Computed values

| Compound | Symmetry | System | Functional | Remark | Result |
|---|---|---|---|---|---|
| tetragonal Bi3O4Br | P4/mmm | point defect Ge_Bi (8-fold site), substitution level 1/12 | r²SCAN | - | M_tot per cell 1 Bohr magnetons; maximum spin magnetic moment on a single atom 0.372 Bohr magnetons |
| (001)-oriented orthorhombic Nb11W surface | Immm | slab thickness = 4.9 Å | HSE | - | computed Eg 0.00 eV |
| tetragonal YScIn6 | P4/mmm | point defect Pb_In (next to 8 In and 4 Y), substitution level 1/24 | HSE | - | mean density of states in a window of roughly ±0.4 eV centred on EF 0.370 states/eV per atom |
| (110)-oriented cubic MgHfPtZn surface | F-43m | slab thickness = 9.1 Å | SCAN+rVV10 | - | computed Eg 0.00 eV |
| rhombohedral WRu3Ge4 | R3 | point defect Ge_Ru⁰, 32-atom host supercell, chemical potentials taken from the elemental phases | AM05 | doubtful: it includes the strain energy of another functional's geometry | formation energy 1.80 eV |
| hexagonal ordered Fe3Al0.5Ga0.5Si2 | P6/mmm | - | GGA-PBEsol | - | ΘD (elastic) 598.7 K |
| triclinic ZrS2Br2 | P-1 | two-dimensional structure, N = 2 layers | rev-vdW-DF2 | - | ionization energy 6.27 eV |
| zincblende InAs | - | point defect Ag_In, substitution level 1/16 | vdW-DF3-opt1 | doubtful: it includes the strain energy of another functional's geometry | substitution energy E_sub 1.52 eV |
| tetragonal Nb3WMo4 | P4/mmm | - | TM | - | mean density of states in a window of roughly ±0.4 eV centred on EF 0.587 states/eV per atom |
| tetragonal FeAlGe | P42/mmc | - | r²SCAN | - | unit-cell parameter a 4.018 Å; unit-cell edge length c 5.357 Å |
| (001)-oriented monoclinic La4RhIn surface | C2/c | slab thickness = 5.6 Å | r²SCAN | - | electron work function 2.57 eV |
| Sc6FeZn5 | C2/m | Y substituting for Sc (next to 1 Fe, 6 Sc and 7 Zn), 1 in 12 | r²SCAN | - | mean density of states in a window of roughly ±0.4 eV centred on EF 0.619 states/eV per atom |
| (101)-oriented tetragonal TaPt surface | P4/mmm | slab thickness = 18.4 Å | GGA-PBEsol | - | mean density of states in a window of roughly ±0.2 eV centred on EF 0.688 states/eV per atom |
| orthorhombic InAl2N3 | Imm2 | - | r2SCAN+D4 | - | computed largest spacing between adjacent energy levels near the Fermi level 2.228 eV; computed occupied-unoccupied gap 2.228 eV |
| Pb4S3Se | Cmmm | Sn substituting for Pb (next to 5 S and 1 Se), 1 in 16 | r²SCAN | - | unit-cell parameter a 8.510 Å; cell parameter along the b axis 12.04 Å; unit-cell edge length c 4.255 Å; average nearest-neighbor distance at the 6-coordinate dopant site 2.965 Å; volume change per atom -0.426 % |
| rhombohedral KBi2SbO6 | R3 | - | HISS | - | computed largest spacing between adjacent energy levels near the Fermi level 4.527 eV; computed occupied-unoccupied gap 4.527 eV |